Simulation summary

| formula | case | method | remark | isotropic ¹⁷O hyperfine coupling a [MHz] | axial ¹⁷O hyperfine coupling b (A∥ = a + 2b) [MHz] |
|---|---|---|---|---|---|
| monoclinic hafnium dioxide | Se_{O}, charge +3, spin 1/2, on the O site with 3 Hf at a mean 2.08 Å, about C1 symmetry, nucleus: O with 1 Se at 1.98 Å and 3 Hf at 2.13 to 2.24 Å, 1.98 Å from the atom with the most spin | r2SCAN on HSE06 geometries | this charge is never the stable one; in a test radical the isotropic part was over 25% off the all-electron value | -28.3 | -15.4 |
| corundum (aluminium oxide) | nearest-neighbor C_{Al}–Mg_{Al} pair, charge +2, spin 1, about C1 symmetry, nucleus: O with 4 Al at 1.86 to 2.03 Å, 2.5 Å from the atom with the most spin | r2SCAN on HSE06 geometries | in a test radical the isotropic part was over 25% off the all-electron value | -10.8 | -10.8 |